compound, case, theory, result
aqueous [MoO2F(OH)(H2O)2], "distorted octahedral, singlet", ωB97M-V/SMD//B3LYP-D4 with no outer waters, IAO net charge q(Mo) 1.93 e; IAO partial charge on coordinated F -0.58 e; average IAO charge per oxo ligand -0.60 e; sum of IAO atomic charges over the OH ligand -0.40 e; mean q_IAO per H₂O ligand 0.13 e; intrinsic atomic orbital (IAO) charge of the most positive hydrogen 0.435 e
aqueous-phase [MoF2(OH)2(H2O)2], "distorted octahedral, triplet", ωB97M-V/SMD//B3LYP-D4 with no outer waters, IAO net charge q(Mo) 1.77 e; average IAO charge per F ligand -0.63 e; ⟨q_IAO⟩ of the OH ligands -0.42 e; mean q_IAO per H₂O ligand 0.16 e; intrinsic atomic orbital (IAO) charge of the most positive hydrogen 0.444 e; Mo spin population 1.84